Boltzmann equation in r²SCAN, with Rb's mass set to 55 predicts that orthorhombic AuRbS2Zn (Cccm, no. 66) (temperature: 300, mass of: Rb, mass: 55.0) has an average lattice thermal conductivity at 300 K (BTE, r2SCAN) with the atomic mass of one element changed of 0.89 W/mK, a maximum directional κL at 300 K from the r2SCAN phonon Boltzmann transport equation with one element's mass modified of 1.18 W/mK, a r2SCAN BTE phonon thermal conductivity κph in the direction of poorest heat conduction at 300 K, with one element assigned a different mass of 0.38 W/mK, a lattice thermal conductivity anisotropy κ_max/κ_min at 300 K with one element's mass changed (BTE, r2SCAN) of 3.10, a direction-averaged κL at 300 K without isotope scattering (r2SCAN phonon BTE, modified atomic mass for one element) of 0.90 W/mK and a mean phonon Γ/ω at 300 K (r2SCAN BTE, atomic mass of one species altered) of 3.60 %.